First-principles data

- tetragonal GeSi3O8 (#81), N replacing O (N_O) (next to 2 Si), 1 in 16: MS2 net spin moment of the cell 1 μB, largest spin moment on one atom 0.294 μB
- trigonal HfSn2S5Se (#156), Sb replacing Se (Sb_Se), 1 in 4: PBE+D3(BJ) (remark: doubtful) net spin moment of the cell 0.164 μB, largest spin moment on one atom 0.027 μB
- hexagonal gadolinium oxide, neutral H interstitial (H_i), 30-atom cell: PBEsol net spin moment of the cell 83 μB, largest spin moment on one atom 6.722 μB
- orthorhombic potassium chloride (#71), O replacing Cl (O_Cl), under -1% of biaxial strain in the (110) plane, 1 in 16: r2SCAN+D3(BJ)-ATM net spin moment of the cell 1 μB, largest spin moment on one atom 0.948 μB
- cadmium chloride, neutral Cl-site vacancy (V_Cl) in a sheet, 36-atom cell: PBE net spin moment of the cell 1 μB, largest spin moment on one atom 0.063 μB
- hexagonal GaAl2N3 (#186), Si replacing Ga (Si_Ga), 25% Si: PBE+D2 (remark: doubtful) net spin moment of the cell 0.168 μB, largest spin moment on one atom 0.021 μB
- tetragonal Sr2HfTiO6 (#87), neutral Sr-site vacancy (V_Sr), 40-atom cell: HSEsol (remark: doubtful) net spin moment of the cell 2 μB
- tetragonal GeSi5N8 (#82), Sb replacing Si (Sb_Si) (site 2 of 2), 1 in 10: RPBE (remark: doubtful: the moment doesn't fit the electron count, so bands are partly filled on this k-mesh) net spin moment of the cell 0.796 μB, largest spin moment on one atom 0.149 μB
- Al2PAs (R3m), Cd substituting for Al (next to 4 As), 1 in 16: HSEsol (remark: doubtful) net spin moment of the cell 0.000 μB, largest spin moment on one atom 0.000 μB
- orthorhombic BaFeF4 (#36), Ni replacing Fe (Ni_Fe), 1 in 4: PBE net spin moment of the cell 14 μB, largest spin moment on one atom 3.492 μB
- tetragonal MgGa2GeN4 (#82), neutral Mg-on-Ge antisite (Mg_Ge), 32-atom cell: r2SCAN (remark: doubtful) net spin moment of the cell 1.97 μB
- rhombohedral lithium tin trichloride (#161), Mg replacing Li (Mg_Li), 1 in 6: PBE net spin moment of the cell 1 μB